Simulation summary

compound; system; theory; remark; log10 of the first-order rate constant for reaction of the adsorbed species, in s⁻¹, at 250 °C
methylated amorphous SiO2 (a model of SiOCH), with 2.8 Si-CH3 and 1.4 OH per nm²; "reaction O-H* + Si(OH)(OtBu)3 → O-Si(OH)(OtBu)2* + tBuOH (Si(OH)(OtBu)3 = tris(tert-butoxy)(hydroxy)silane) at a full inhibitor layer of (dimethylamino)trimethylsilane (bound by SiMe3(NMe2) + H* → SiC3H9* + C2H7N; 0.7 per nm²), 1.45 nm² cell, gas at 10 Pa"; transition-state theory on rev-vdW-DF2//r2SCAN+rVV10; "not checked against measurements; one patch of a glass that a learned potential made; the slab may have a lower form; with estimated vibrations"; -7.6
amorphous HfO2 with 6.7 F per nm²; "reaction Ru(tmm)(CO)3 → Ru(tmm)(CO)2* + CO (Ru(tmm)(CO)3 = tricarbonyl(trimethylenemethane)ruthenium) at a full inhibitor layer of butanethiol (bound by BuSH + F* → C4H9S* + HF; 4.2 per nm²), 1.19 nm² cell, gas at 10 Pa"; transition-state theory on rev-vdW-DF2//r2SCAN+rVV10; "not checked against measurements; a higher saddle may lie on the way; a surface atom is drawn up, over an unknown barrier; an unconfirmed saddle; one patch of a glass that a learned potential made; the slab has a lower form; with estimated vibrations"; -16.8
clean Cu(111); "reaction CoCp(CO)2 → Co(C5H5)(CO)* + CO* (CoCp(CO)2 = dicarbonyl(cyclopentadienyl)cobalt) at a full inhibitor layer of butanethiol (bound by BuSH → C4H9S* + ½ H2; 6.1 per nm²), 10 Pa gas pressure, 1.48 nm² cell"; transition-state theory on rev-vdW-DF2//r2SCAN+rVV10; "not checked against measurements; from a constrained structure, not a true saddle; the inhibitors move aside, over an unknown barrier; the top may be a constrained point on the way into the layer; with estimated vibrations"; -40.6